Simulation summary

Crystal; Case; Theory; Remark; Result
bis(cyclopentadienyl)ruthenium(II) adsorbed on a bare IrO2(110) slab; adsorbed as the whole molecule, 0.83 per square nanometre; r2SCAN+rVV10; "this method missed its lab check; partly dissociated, with a bond stretched by over 18%; distant slab atoms move, so it may depend on the cell's size; the thin slab distorts"; electronic adsorption energy ΔE_ads, exothermic negative -3.31 eV
rearranged form of amorphous InGaZnO4 with OH, then modified (OH replaced by Br: 5.2 per nm²); recoil ejection of GaBr from the surface, kick along the outward normal to the group GaBr as a whole with ligands that it shared with its neighbours, which has 4 Ga-O and 1 Br-In bonds to the surface and whose Ga lies 2.33 Å below the highest atom, 1.16 nm² cell at 0 K; RPBE on r2SCAN geometries; "not checked against measurements; a learned potential made the glass"; frozen-geometry removal energy E_rem of neutral GaBr 7.19 eV
clean (110) facet of NiAl; ordered monolayer of the phosphonic acid C11H23O3P (R-PO(OH)2 → RPO3H* + ½ H2, R = undec-10-enyl), 3.46 molecules/nm², 2 per cell; rev-vdW-DF2; not checked against measurements; "ΔE_rxn per molecule (vs uncoated surface + gas, negative if favourable) -3.04 eV; grafting energy per unit area from the vapour onto the ungrafted surface (negative = favourable) -10.5 eV/nm²; substrate workfunction (WF) before SAM deposition 4.92 eV"
hexagonal AlN (P63mc) in which O substitutes for 1.39% of the N (dopant concentration 6.7×10²⁰ cm⁻³); ordered array of charge-neutral dopants, undoped r2SCAN cell parameters, dopant point group 3m; r2SCAN; not checked against measurements; "average first-shell distance around oxygen 1.948 angstrom; shortest bond length around O 1.948 angstrom; maximum nearest-neighbor (NN) distance d_max of O 1.949 angstrom; displacement of the O atom from its ideal lattice site 0.03 angstrom; mean bond distance between the atom to be replaced and its first neighbours in the perfect host crystal 1.891 angstrom"
Ag diffusion along the coincidence interface of Cu(111) with two sheets of graphene; 12 surface cells on 13 of graphene, rotated 16.1°, with graphene strained by -1.5% and -1.5%; rev-vdW-DF2; "the same calculation in r2SCAN missed its lab check; an idealized interface"; "ΔE_sub of Ag relative to the most stable Ag state there 0.00 eV; energy of the Ag_Cu–V_Cu pair relative to the most stable Ag state there 0.71 eV; ΔE of the Ag interstitial or interstitialcy vs. the most stable Ag configuration there 0.84 eV"
β-Si3N4; substitutional Mg on the Si site next to substitutional Ge on the Si site, charge -1, spin 1/2, about Cs symmetry, nucleus: Si with 4 N at 1.65 to 1.77 Å, 3.48 Å from the atom with the most spin, mean of 2 alike; DD-PBE0 on HSE06 geometries; -; Voronoi spin population of the atom 0.000 electrons
clean rutile SnO2(110); "surface Sn atom (bonded to 5 O, and to F of the adsorbate; 1.4 Å below the adsorbate-free surface's top heavy atom) beside reacted MoF6 (split into F5Mo (on O and Sn) and F (on Sn)), adsorption density 0.78 nm⁻²"; HSE06 ΔSCF on r2SCAN+rVV10 geometries; "its lab check passed, but had no case like this; other products may be lower"; Sn 3d5/2 core-level shift with respect to the substrate line 0.09 eV
gas-phase dissociation NiMe2(tmeda)⁻ (in loosely held pieces) → NiMe2⁻ + tmeda; tmeda: tetramethylethylenediamine; ωB97M-V//ωB97X-D3(BJ); not checked against measurements; fragmentation energy at 0 K 0.31 eV